Calculated properties

crystal  symmetry  system  functional  surface formation energy [J/m²]
CdMnTe2  R3m  (01-18) surface  r2SCAN  0.3